Computed values

Dy$_2$O$_3$(110)/Lu$_2$WO$_6$(001) stack / r²SCAN+rVV10 / work of separation: 2.83 J/m^2 / d$_{min}$ (film–substrate): 1.90 angstrom / interface dipole Δ: -1.60 eV